Computed values

HSE06 hybrid DFT run on Sm3IrO7 (Pm, No. 6) (remark: 4f levels left out) finished: calculated least direct gap = 1.58 eV